compound & space group & system & functional & remark & result \\
\hline
gas-phase dissociation Zr(NMe2)2(OH)2 → Zr(NMe2)(OH)2 + NMe2 & - & - & B2GP-PLYP-D3(BJ)//ωB97X-D3(BJ) & not checked against measurements & bond dissociation energy (BDE) at 0 K 3.75 eV \\
RuSb & Pnma, orthorhombic & (011)-oriented single crystal, current in the (011) plane at 90° to [100], completely diffuse boundary scattering at the surfaces & r²SCAN + a Boltzmann size-effect model & not checked against measurements; its bulk resistivity comes from a calculation that missed its lab check & ρ(295 K) of a square wire, w = h = 5 nm 92.0 uOhm cm; ρ(295 K) of a square wire, w = h = 10 nm 76.4 uOhm cm; ρ(295 K) of a square wire, w = h = 20 nm 69.2 uOhm cm \\